First-principles data

compound; space group; method; result
RbLiAgCl3; #9; HSE06; "theoretical least direct gap 4.49 eV; density 2.88 g/cm³; energy above competing phases 14 meV/atom"
Li3Fe2V3O8; P-1; r2SCAN+U; formation energy -2.2 eV/atom